HSEsol predicts that Sr₅S₄Se(1 0 0) (C2/m) (6.1 Å thick film) has a calculated minimum direct energy gap of 1.409 eV.

SCAN gives PbTe₂ (Pnnm) a calculated minimum direct energy gap of 0.498 eV.

HSE06 gives BaAg₂SiSe₂Te₂(1 0 0) (C2) (7.3 Å thick film) a calculated minimum direct energy gap of 2.498 eV.

SG4 predicts that NaPSe₃(1 0 0) (P-1) (11.8 Å thick film) has a calculated minimum direct energy gap of 1.418 eV.